Calculated properties

DFT (PBEsol) run on trigonal NaLi2YP2 (P-3m1) finished: volume per atom = 17.2 Å³/atom
DFT (LDA) run on Sr2ScRuO6 (Fm-3m) (remark: not the ground state; doubtful) finished: volume per atom = 12.2 Å³/atom
DFT (r2SCAN) run on monoclinic Ca4MnFeN4 (Cm) (remark: not the ground state; doubtful) finished: B0 = 87 GPa
hybrid DFT (HSE06) run on CsCl-type PdIn, (111)-plane biaxial strain: +2% finished: mean density of states in a window of roughly ±0.2 eV centred on EF = 0.270 states/eV per atom, average Fermi velocity = 12.83 10⁵ m/s, strain energy = 10.24 meV per atom, average of the two in-plane principal stresses (tension taken as positive) = 4.200 GPa
MACE-MPA-0+D3(BJ) (machine-learned potential) run on CsZnCdBO3Cl2 (R3) finished: B0 = 32 GPa
hybrid DFT (HSE06) run on tetragonal Rb2PoCl6 (I4/m) finished: wavenumber of the lowest-lying optical phonon at the Brillouin zone centre (negative if imaginary) = 10.83 cm-1
HSE06+BSE run on t-hafnia, uniaxially strained by +1.5% along [001] finished: index of refraction at 589 nm (excitons included) = 2.245 [experiment: unstrained HfO2 (phase not stated): refractive index 2.122 (at 589 nm)]
DFT (PBEsol) run on rhombohedral HfCoNiSi3 (R3m), at a pressure of 2 GPa (remark: without LO-TO splitting) finished: highest-frequency Γ mode without LO–TO splitting = 354 cm-1
DFT (PBEsol) run on hexagonal SiGe (P63mc) finished: volume per atom = 21.2 Å³/atom
DFT (PBEsol) run on trigonal MgBe7S5Se3 (P3m1) finished: volume per atom = 16.1 Å³/atom
DFT (r2SCAN) run on W3Si4 (I4/mmm), +1.12% shear strain between [110] and [001] finished: mean density of states in a window of roughly ±0.2 eV centred on EF = 0.169 states/eV per atom, strain energy = 1.226 meV per atom, σ_shear = 2.557 GPa
hybrid DFT (HSE06) run on orthorhombic Nb3C (Immm) (remark: doubtful: it includes the strain energy of another functional's geometry) finished: formation energy per atom = -0.34 eV/atom